rev-vdW-DF2 run on InSeCl7 (space group P1, no. 1) finished: enthalpy of formation = -0.79 eV atom⁻¹
rev-vdW-DF2 run on hafnium tin sulfide (HfSnS4) (space group C2/m, no. 12) finished: enthalpy of formation = -1.06 eV atom⁻¹
PET-OMat-S (machine-learned potential) run on CsKZn2Bi2 (space group P-3m1) finished: enthalpy of formation = -0.26 eV atom⁻¹
MS-B86bl run on yttrium lutetium arsenide (YLu2As3) (space group I4/mmm, no. 139) (remark: doubtful: it includes the strain energy of another functional's geometry) finished: enthalpy of formation = -1.52 eV atom⁻¹
SCAN run on HgPb2SSe2 (space group Cmc2_1, no. 36) (remark: doubtful: it includes the strain energy of another functional's geometry) finished: enthalpy of formation = -0.39 eV atom⁻¹
DFT-HSE06 run on silver indium iodide (AgIn4I5) (space group R-3m, no. 166) finished: enthalpy of formation = -0.53 eV atom⁻¹
PET-OMat-S (machine-learned potential) run on In4N2PSb (space group R3m, no. 160) (remark: doubtful: it includes the strain energy of another functional's geometry) finished: enthalpy of formation = 0.17 eV atom⁻¹
TM run on Pd-Au-Sn compound Pd2AuSn (space group P4/mmm, no. 123) finished: enthalpy of formation = -0.44 eV atom⁻¹
DFT (LDA) run on strontium titanium antimonide (SrTiSb) (space group I4/mmm, no. 139) (remark: doubtful: it includes the strain energy of another functional's geometry) finished: enthalpy of formation = -0.62 eV atom⁻¹
DFT-HSE06 run on BaB2HfO6 (space group R-3) finished: enthalpy of formation = -3.15 eV atom⁻¹
DFT-PBEsol run on strontium gold antimonide (SrAu4Sb2) (space group R-3m, no. 166) finished: enthalpy of formation = -0.33 eV atom⁻¹
rSCAN run on KCsGe2As2 (space group P3m1, no. 156) finished: enthalpy of formation = -0.35 eV atom⁻¹
DFT-r2SCAN run on Ge4P5N3 (space group R3, no. 146) finished: enthalpy of formation = 0.25 eV atom⁻¹
rVV10 run on C10H4F2O2S (space group Pnma) finished: enthalpy of formation = -0.34 eV atom⁻¹
DFT-r2SCAN run on tungsten titanium tin selenide (WTiSn2Se8) (space group C2/m, no. 12) finished: enthalpy of formation = -0.56 eV atom⁻¹
PET-OMat-S (machine-learned potential) run on Ti5V (space group Amm2) finished: enthalpy of formation = 0.07 eV atom⁻¹